First-principles data

compound; symmetry; theory; volume [Å³ per atom]
RbCoF₄; Cmcm; r2SCAN+U; 18.1